TaNi9Zn2 in P4/mmm, no. 123, In_{Zn}, 1 out of 8
functional: PET-OMat-S (machine-learned potential)
substitution energy: 0.32 eV

RhPt3 (1 1 1) surface in Pm-3m, no. 221, film thickness 9.0 Å
functional: r2SCAN
surface energy σ: 1.83 J/m^2

Co3RuNi4Si4 in Pm, no. 6
functional: PBEsol
alloy formation enthalpy from the Pnma parent compounds CoNiSi and RuNiSi: 18.94 meV per atom
Poisson's ratio νH in the Hill approximation: 0.332
polycrystalline longitudinal sound velocity: 6.563 km s⁻¹
aggregate shear-wave velocity VS: 3.295 km s⁻¹
Debye temperature ΘD from the average sound velocity: 497.0 K

Ta3W2Mo (1 1 0) surface in P4/mmm, no. 123, film thickness 6.8 Å
functional: PBEsol
DOS within ~0.2 eV of EF: 0.970 states/eV per atom

CdHgTe2 (1 0 0) surface in Pnma, no. 62, film thickness 11.6 Å
functional: TASK
calculated minimum direct band gap: 1.576 eV

InSbSTe2 in Pm, no. 6, nanosheet, 1 layer thick
functional: rVV10
calculated Eg: 0.48 eV

Zr3PdCu2Al3 in P31m, no. 157
functional: OFR2
DOS within ~0.4 eV of EF: 0.550 states/eV per atom

SnPtS2Se2 in Cm, no. 8, nanosheet, 1 layer thick
functional: LDA
remark: doubtful
VBM depth below vacuum: 5.55 eV